Computed values

DFT (PBE) predicts that rhombohedral Sn₂Si₃CGe₄ (R3m, No. 160) (-1.5% biaxial strain in the (0001) plane) has a unit-cell parameter a of 3.905 Å, a c-axis length of 49.45 Å, a volumetric mass density of 4.760 g/cm³, a mean nearest-neighbor separation of 2.355 Å, a minimum first-shell distance around C of 2.205 Å and a longest C bond length in the first coordination shell of 2.346 Å.
DFT (PBEsol) gives orthorhombic WTiV₂Si₄ (Pmm2, No. 25) a formation enthalpy of -0.4 eV per atom.
DFT (PBEsol) predicts that rhombohedral TiZrO₄ (R3̄m, No. 166) (at 6 GPa) has a unit-cell parameter a of 3.483 Å, a c-axis length of 16.67 Å, a volumetric mass density of 5.775 g/cm³, a mean nearest-neighbor separation of 2.072 Å, a minimum first-shell distance around Ti of 2.028 Å and a longest Ti bond length in the first coordination shell of 2.102 Å. Measurements on TiZrO4 (orthorhombic, Pbcn) at ambient pressure find a density of 5.15 g/cm³ (theoretical density from unit cell).
PET-OMat-S (machine-learned potential) predicts that Ni4Cd3Ge3 (P2/m) (remark: without LO-TO splitting) has a maximum zone-center phonon frequency (no LO-TO splitting) of 289 1/cm.
DFT (PBE) gives orthorhombic GaVO₄ (Cmmm, No. 65) a formation enthalpy of -2.0 eV per atom.
MACE-MPA-0 (machine-learned potential) predicts that rhombohedral Ru₅Ir (R32, No. 155) (-3% uniaxial strain along [11-20]) has an E(ε) − E(0) of 25.52 meV atom⁻¹ and a uniaxial tensile stress (negative in compression) of -19.36 GPa.
PBE0@PBE predicts that orthorhombic Pb₂ZrSnO₆ (Amm2, No. 38) (at 9 GPa) has a theoretical band-gap energy of 4.5 eV.
DFT-LDA predicts that cubic LiMn₂Te₄ (Fd3̄m, No. 227) (spins alternating (001) planes) has an electronic DOS in a window of about ±0.4 eV centered on the Fermi energy of 0.573 states/eV per atom and a highest spin moment of any atom of 3.127 Bohr magnetons.